DFT results

Crystal	Symmetry	Method	Result
SrV4S7	P21/c	r²SCAN	cell volume per atom 19.0 Å3/atom
NaBiMgS3	P21/m, no. 11	r²SCAN	energy above hull (E_hull) 34 meV/atom; cohesive energy 3.43 eV atom⁻¹; density 4.53 g/cm^3; E_form (SOC) -1.051 eV atom⁻¹
Ca3Cu2Zn2P4	P-3m1, no. 164	r²SCAN	computed band gap E_g 0.18 eV
Ba2US6	P42/nmc, no. 137	r2SCAN+rVV10	m(U) 1.87 μB
Co2RhIr	I-4m2	r²SCAN	density of states at the Fermi energy including spin-orbit interaction 1.11 per eV per atom; E_coh with spin-orbit coupling 5.17 eV atom⁻¹
Ti6ZnAl	P4/mmm, no. 123	r²SCAN	free-carrier plasma energy without interband screening 2.55 eV; minimum unscreened plasma energy over polarizations 2.46 eV; lowest plasmon frequency 16.01 eV; negative of the ratio of the real to the imaginary part of the permittivity at 633 nm 0.11; solar energy absorption of an opaque layer 40 %; luminous transmittance of a 10 nm thick film 22 %
Ag2SnSe2	C2/c, no. 15	r2SCAN+rVV10	cell volume per atom 24.5 Å3/atom
C10H10Cl2N6O2Zn	P21/m, no. 11	r2SCAN+rVV10	size of the O NMR quadrupolar coupling C_Q 8.51 MHz; highest zero-field quadrupole resonance frequency of the O nuclei 2.46 MHz
Zr2TiInC	P4/mmm, no. 123	r²SCAN	L* 76; redness (a*) -1; b* -4; CIE 1976 a,b chroma 4
Mg14GaAl	P-6m2, no. 187	r²SCAN	average Bader volume of Mg 12.2 Å3; average Bader volume of Ga 45.0 Å3; average Bader volume of Al 55.4 Å3
La5ScMg6	Cmmm, no. 65	r²SCAN	electronic density of states at the Fermi level N(E_F) 1.05 per eV per atom
Ca4SnBi2	C2/m, no. 12	r2SCAN+rVV10	mean net atomic charge of Ca from Bader analysis 1.36 e; mean net atomic charge of Sn from Bader analysis -1.87 e; mean net atomic charge of Bi from Bader analysis -1.78 e